Computed values

A fluorine-on-oxygen substitution complexed with a gallium-on-aluminum substitution (F_{O}–Ga_{Al}) in sapphire (aluminium oxide) (lowest formation energy configuration for each q) was studied in DD-r2SCAN (remark: not checked against measurements), where its V_rel (q = -1, EF = VBM) equals 13.8 Å3, its V_rel (q = -1, EF = CBM) equals 5.7 Å3, its dΔE_f/dε for (001) in-plane biaxial strain (positive in tension), q = -1, εF = 0 at the VBM equals -523 meV/%, its strain derivative of the defect formation energy for uniaxial stress along [100] (tensile strain positive), charge state -1, EF at the VBM, minimum over defect orientations equals -206 meV/% and its max. dE_f/dε over orientations (uniaxial stress ∥ [100], tensile ε > 0, q = -1, EF = E_VBM) equals -171 meV/%.

a freestanding Hf0.5Zr0.5O2 membrane with (101) faces and 8 cation layers, derived from the polar oIII polymorph (Pca2_1) (polar axis along c, alternating Hf and Zr planes, 3 H2O adsorbed per 37 Å² surface cell on each side) was studied in one-shot HSE06 on r2SCAN+rVV10 orbitals and geometries (remark: not checked against measurements; it may have no barrier to the lower form; sensitive to the arrangement of H; only metastable; the k-mesh can miss a band edge), where its ionization potential E_vac − E_VBM at the positively polarized surface equals 5.10 eV, its EA of the positively polarized surface equals 0.65 eV, its EA of the negatively polarized surface equals 3.20 eV and its calculated bandgap energy (counting any surface states) equals 4.45 eV.

Within HSE06-D3(BJ)//r2SCAN+rVV10, the reaction O-H* + O-In(NMe2)2* → (O)2In(NMe2)* + HNMe2 (later ligand exchange; following O-H* + In(NMe2)3 → O-In(NMe2)2* + HNMe2; the grafted In is bonded to two O of the surface) on hydroxylated bixbyite In2O3(111) with 3.4 bridging OH/nm² (slab model with a 1.78 nm² lateral cell) (remark: r2SCAN+rVV10 missed its lab check on barriers) is found to have a forward activation energy of 0.12 eV and a reverse activation energy from the adsorbed products of 0.06 eV.

the gas-phase oxidative addition RhCl3 + GeH4 → RhH(GeH3)Cl3 was studied in transition-state theory with Eckart tunneling on PBE0-D3(BJ)//ωB97X-D3(BJ) (remark: the same calculation in ωB97M-V missed its lab check on rates; a ground state's spin is unsure; part of the path wasn't followed, so the barrier may be higher; overstated, as the saddle lies below the reactants; may be far slower at low pressure), where its decadic logarithm of the reaction rate constant in cm³ per molecule per second at 100 °C in the high-pressure limit equals -9.5, its decadic logarithm of the reaction rate constant in cm³ per molecule per second at 200 °C in the high-pressure limit equals -9.6, its decadic logarithm of the reaction rate constant in cm³ per molecule per second at 300 °C in the high-pressure limit equals -10.0 and its decadic logarithm of the reaction rate constant in cm³ per molecule per second at 400 °C in the high-pressure limit equals -10.4.

Within RPBE//rev-vdW-DF2, the SiCl3–Cl bond-breaking step SiCl4* → SiCl3* + Cl* on Ni-terminated δ-Ni2Si(100) (b < a < c) with 13.4 Si nm⁻² preadsorbed (slab area 1.05 × 10⁻¹⁴ cm² per cell) (remark: not checked against measurements; the surface itself rearranges) is found to have a ΔE of reaction with adsorbates at infinite separation of -1.33 eV.

Within harmonic transition-state theory on RPBE//rev-vdW-DF2, the reaction Cu(P(CH3)3)(Cp)* → Cu(Cp)* + P(CH3)3* on Al-terminated θ-CuAl2(001) precovered with 3.3 (Cp) per nm² (slab area 1.83 × 10⁻¹⁴ cm² per cell) (remark: the barrier may be far too high, as the path may not begin at the reactant's lowest pose; the layer rearranges into a higher form than its reference, and a lower one may exist; the search may have missed a lower arrangement of the layer; may be too fast, as any rise to the separated fragments isn't counted) is found to have a log10(reaction probability per collision from the gas) at 300 °C, site blocking by the layer ignored of -30.6.

An O atom (bonded to 1 In, 1 Ga and 2 Zn; 2.48 Å from the defect) at an O vacancy holding one H (charge +1; as H on metal; the missing O was bonded to 1 Ga and 3 Zn; nearest metals Zn at 2.0 Å, Zn at 2.2 Å, Ga at 2.3 Å, Zn at 2.7 Å and Zn at 3.3 Å) in a-In–Ga–Zn–O with cation ratio In:Ga:Zn = 2:1:2 was studied in HSE06 on r2SCAN geometries (remark: such values missed their lab check; a learned potential made the glass), where its C_Q(¹⁷O) equals 3.22 MHz.

Within B3LYP-D4/C-PCM, the third transition state in the aqueous cleavage of the Si-N bond of Si(CH3)2(NH2)-NHSiH3 (a cluster model of SiCN) by HF with H3PO4 (3 further explicit waters, etchant at 1 mol/L, its parts already together, associative path; at this point: Si-N breaks) (remark: the vibrations don't confirm a saddle) is found to have a distance between the central Si and the leaving N of 2.634 angstrom.

Within LDA on r2SCAN+rVV10 geometries, a w-Al0.67Sc0.33N(0001) capacitor (W(110) electrodes, shorted, V = 0) (8 cation planes thick, ordered alloy with zigzag chains of the rarer cation, bcc W strained to fit the film, abrupt single-domain model, with 1/3 N added for each outermost cation at its top interface, polarized toward the top interface) (remark: not checked against measurements) is found to have an out-of-plane electric field in the film (negative when opposite to the polarization) of 3.3 MV/cm.

Within rev-vdW-DF2 on r2SCAN+rVV10 geometries, one NO molecule in porous organosilicate glass (SiCOH) with two methyl groups to three Si (modelled as Si27C18O45H54) (at one cell's lowest site, centred 2.9 Å from the nearest atom of the undisturbed glass, closest contact O to H 2.90 Å) (remark: not checked against measurements; the glass is a bond-switching model; the search can miss sites where the gas takes an electron or reacts) is found to have a gas insertion energy E_ins (w.r.t. the free gas, negative for binding) of -0.23 eV.

HCOOH* → HCO* + OH* on CH2CHCH2-precovered Mo(321) (2.7 CH2CHCH2/nm²) (slab area 1.11 × 10⁻¹⁴ cm² per cell) was studied in RPBE//rev-vdW-DF2 (remark: any barrier to entering the layer is left out), where its apparent activation barrier, referenced to the gas-phase reactant equals -0.07 eV.

substitutional S at a Si site of the coincidence interface joining Si-terminated NiSi2(111) to O-terminated alpha-quartz SiO2(0001) (Γ = 1/0.88 atoms/nm², 7:4 interface supercell, twisted by 19.1°, SiO2 lattice strained 2.4% and 2.4%) was studied in DFT-PBEsol (remark: not checked against measurements; an idealized interface, with no sites tried inside the SiO2; the partner has distorted; the solute relaxes over 1 Å off that site), where its energy change on moving the solute from a substitutional site in bulk NiSi2 to the most stable segregation site equals -1.35 eV.

One extra In atom in hexagonal Ti2AlN [P63/mmc] (occupying an Al site after displacing its Al atom) was studied in DFT-r2SCAN, where its atomic magnetic moment of indium equals 0 μB, its relaxation volume ΔV_rel equals 17.2 Å3, its closest In-Ti contact equals 2.84 angstrom and its closest In-Al contact equals 3.00 angstrom.

ZrO2:Al (12.5 cat%) in the monoclinic P21/c phase with compensating V_O on 3.12% of sites (epitaxial constraint: polar phase (001), biaxial strain -2%, orientation of lowest energy for this phase, 1 SQS, Zr28Al4O62) was studied in r2SCAN+rVV10, where its density equals 5.701 g/cm³ and its effective polar phonon wavenumber equals 323 cm^-1.

Within ωB97M-V/SMD//B3LYP-D4, the aqueous cleavage of the Si-N bond of SiF3-N(CH3)SiH3 (a cluster model of SiCN) by H3PO4 (3 further explicit waters, etchant at 1 mol/L, associative path) (remark: this method missed its lab check) is found to have an electronic energy change from the isolated reactants to intermediate 3 (adduct) of -124.5 kJ mol⁻¹ and an electronic energy change from the isolated reactants to the product complex of -133.4 kJ mol⁻¹.

polar orthorhombic ZrO2 (space group 29) with a cation-site Ti fraction of 12.5% (uniform switching through the tetragonal structure, (111) film, ε_biax = 0%, one quasirandom Zr28Ti4O64 cell) was studied in r2SCAN+rVV10, where its volume per cation at the transition state equals 33.70 Å3 and its calculated bandgap energy (at the transition state) equals 3.43 eV.